1. SrAgScTe2Se in Cmcm: r²SCAN+rVV10 K/μ 1.85, longitudinal wave speed cL 3.79 km/s, sound velocity vT (shear mode) 2.12 km/s, mean sound velocity vm 2.36 km/s, Debye temperature θD 235 K, κL,min 0.50 W/m-K
2. CsAsBrF3 in P-1, No. 2: r²SCAN theoretical minimum vertical gap between the valence and conduction bands 4.63 eV
3. intermetallic Hf2ZrNb in P4/mmm, No. 123: r²SCAN reflectance trough wavelength 420 nm, reflectance at the dip 40 %
4. CuN2F2 in C2/m, No. 12: r²SCAN+rVV10 hull distance 73 meV atom⁻¹, cohesive energy 4.16 eV/atom, ρ_calc 3.14 g/cm^3
5. calcium beryllium oxide CaBeO2 in P3_121, No. 152: r²SCAN hull distance 33 meV atom⁻¹, cohesive energy 5.96 eV/atom, ρ_calc 3.21 g/cm^3
6. cobalt hydroxychloride in C2/m, No. 12: r²SCAN+U second-order elastic constant C44 17.4 GPa, second-order elastic constant C55 23.0 GPa, second-order elastic constant C66 38.4 GPa, second-order elastic constant C15 -0.6 GPa, second-order elastic constant C25 5.1 GPa, second-order elastic constant C35 -10.9 GPa
7. lead tin selenide Pb5SnSe6 in C2/m, No. 12: r²SCAN+rVV10 shifted to the HSE06 gap long-wavelength index of refraction 4.37, optical dielectric constant 19.1, index of refraction at 589 nm 5.40, long-wavelength Δn 0.003, birefringence (λ = 589 nm) 0.179, threshold energy for direct absorption of 1 per micrometer 0.64 eV
8. potassium uranate in I4/mmm, No. 139: r²SCAN G 30.7 GPa, Young's modulus E 79.8 GPa, Poisson's ratio σ 0.30, ρ_calc 5.08 g/cm^3, inverse volume compressibility 64.6 GPa, universal anisotropic index 2.0
9. C14 MgZn2: r²SCAN interband ε2 averaged over 800–2500 nm 71
10. YMn2GaC in Cmcm: r²SCAN net magnetic moment μ 0.0 μB per atom
11. intermetallic Ti5Rh3 in Im-3m, No. 229: r²SCAN ΔEf -0.6 eV/atom
12. iron nickel germanide FeNi15Ge4 in P4/mmm, No. 123: r²SCAN site-resolved magnetic moment (Fe) 3.25 Bohr magnetons
13. potassium thallium samarium iodide K2TlSmI6 in R3, No. 146: r²SCAN+rVV10 conduction-band effective mass parallel to the ab plane 1.2 mₑ, electron mass parallel to the c-axis 1.1 mₑ
14. Fe8SiO12 in P2_1/m, No. 11: r²SCAN+U theoretical band gap Eg 0.8 eV
15. Ag2(BF4)F2 in Pmc2_1, No. 26: r²SCAN partial DOS of Ag 4d states at EF per eV and Ag atom 0.64, partial DOS of B 2p states at EF per eV and B atom 0.002, partial DOS of F 2p states at EF per eV and F atom 0.097
16. strontium calcium rhodium arsenide Sr2CaRh4As3 in P-4m2, No. 115: r²SCAN reflectance trough wavelength 420 nm, reflectance at the dip 40 %
17. rubidium samarium copper selenide RbSm2CuSe4 in Cmcm, No. 63: r²SCAN+rVV10 shifted to the HSE06 gap long-wavelength index of refraction 2.53, optical dielectric constant 6.38, index of refraction at 589 nm 2.74, long-wavelength Δn 0.129, birefringence (λ = 589 nm) 0.197, threshold energy for direct absorption of 1 per micrometer 1.94 eV
18. Gd3Si2O6Cl5 in C2/m, No. 12: r²SCAN logarithmic derivative of the magnetic moment with respect to volume 0.01, inverse volume compressibility 52.6 GPa
19. LuHfF7 in P21: r²SCAN Vzz(Lu) 10.7 ×10²¹ V/m², quadrupole asymmetry parameter for lutetium 0.39, abs(CQ) for Lu 905 MHz, highest-frequency Lu NQR line 191 MHz, Vzz(Hf) -5.38 ×10²¹ V/m², quadrupole asymmetry parameter for hafnium 0.94
20. K4IBr3 in Cmmm, No. 65: r²SCAN+rVV10 nearest-neighbour K–Br distance 3.25 Å, nearest-neighbour K–I distance 3.41 Å
21. V4Mo3Ru in P4/mmm: r²SCAN Im ε_inter at ħω = 0.5 eV 88, Im ε_inter at ħω = 0.75 eV 45, Im ε_inter at ħω = 1 eV 47, Im ε_inter at ħω = 1.25 eV 42, Im ε_inter at ħω = 1.5 eV 33, Im ε_inter at ħω = 2 eV 32
22. Sc2Rh4Pt2B in I4/mmm: r²SCAN volume-normalised absorption cross-section of a small spherical particle in water over 400–700 nm 10 μm²/μm³, volume-normalised absorption cross-section of a small spherical particle in water over 700–1350 nm 5.8 μm²/μm³
23. sodium lead mercury fluoride Na2PbHgF8 in P2/m, No. 10: r²SCAN [101] hole mass 2.0 mₑ, hole eff. mass (b direction) 4.1 mₑ
24. Mg5ZnAl2 in Cmcm: r²SCAN DOS at the Fermi level 0.39 per eV per atom
25. beta-silver carbonate: r²SCAN density of states effective mass for electrons 0.85 mₑ, effective conduction band density of states (300 K) 2e+19 per cm³, CB1–CB2 separation 0.95 eV, mh 1.5 mₑ, density of states effective mass of holes 1.6 mₑ, VB effective density of states at 300 K 5e+19 per cm³
26. C12H10I3N2Sb in P-1, No. 2: r²SCAN+rVV10 Sb 5s orbital occupancy per atom 1.9, occupied Sb 5s band center relative to the valence band maximum -7.82 eV, Sb 5p orbital occupancy per atom 2.2, occupied Sb 5p band center relative to the valence band maximum -3.56 eV, I 5p orbital occupancy per atom 5.4, occupied I 5p band center relative to the valence band maximum -1.40 eV
27. intermetallic Sr2RhIr in Amm2, No. 38: r²SCAN real dielectric function ε1(633 nm) 9.4, ε2 at 633 nm 17
28. intermetallic Ag4GaAl7 in P-3m1, No. 164: r²SCAN Ag 4d orbital occupancy per atom 9.8, occupied Ag 4d band center relative to the Fermi level -5.86 eV, Ga 4s orbital occupancy per atom 1.1, occupied Ga 4s band center relative to the Fermi level -5.87 eV, Ga 4p orbital occupancy per atom 2.0, occupied Ga 4p band center relative to the Fermi level -4.65 eV
29. Sr2ZnF6 in P21/c: r²SCAN electron band mass 0.55 mₑ
30. Ca2Ge2Sb in P4/mbm, No. 127: r²SCAN+rVV10 worst-axis ρ0λ 34.6 ×10⁻¹⁶ Ω m²
31. Sc4C2O in R-3m, No. 166: r²SCAN DOS at the Fermi level 0.32 per eV per atom
32. NaCaBr3 in R-3: r²SCAN+rVV10 shifted to the HSE06 gap n(E ⊥ c) at 589 nm 1.76, refractive index for 589 nm light polarised parallel to the c-axis 1.75